According to r2SCAN+rVV10, H2O adsorbed on a full inhibitor layer of diethyl sulfide (bound by Et2S → C4H9S* + ½ H2; 2.7 per nm²) on clean copper (111) surface (1.48 nm² of surface per supercell) (remark: this method missed its lab check on layers' densities and losses) has a molecular E_ads, negative for exothermic adsorption of -0.43 eV. According to r2SCAN+rVV10, the reaction Ru(acac)3 → C15H20O6Ru* + H* (by C-H scission; Ru(acac)3 = tris(acetylacetonato)ruthenium) on clean TiSi2(001) with the C54 structure (1.57 nm² of surface per supercell) (remark: crowded by its periodic images; other bonds change too; the slab has a lower form) has a d_TS(C–H) of the bond cleaved in the reaction of 1.70 Å, a minimum possible magnitude of the transition state's imaginary frequency of 505 1/cm and a zero-point correction to the activation energy measured from the separated reactants of -0.18 eV. According to rev-vdW-DF2//r2SCAN+rVV10, the reaction Ni(dmap)2 → C10H23N2NiO2* + H* (by C-H scission; Ni(dmap)2 = bis(1-dimethylamino-2-propoxo)nickel) on clean ruthenium (0001) surface (1.57 nm² of surface per supercell) (remark: r2SCAN+rVV10 missed its lab check on barriers; its electronic state is in doubt) has a transition-state level, with the zero of energy at the separated reactants of -2.32 eV. According to transition-state theory on HSE06-D3(BJ)//r2SCAN+rVV10, the reaction O-[C8H11O2Si]* + MoCl5 → O-MoCl4* + [C8H11O2Si]Cl at a full inhibitor layer of trimethoxy(phenyl)silane (bound by SiPh(OMe)3 + H* → SiC8H11O2* + CH4O; 1.8 per nm²) on a-Al2O3 with a surface OH coverage of 7.2 per nm² (1.11 nm² periodic slab, gas held at 10 Pa) (remark: not checked against measurements; an unconfirmed saddle; one patch of a glass that a learned potential made; the slab has a lower form; with estimated vibrations) has an Arrhenius activation energy of the reaction from the adsorbed state at 400 °C of 0.96 eV, a log10[k(400 °C)/s⁻¹] for the adsorbed precursor state reacting of 6.2 and a log10 of the probability of reaction per gas-surface collision at 400 °C of -4.8.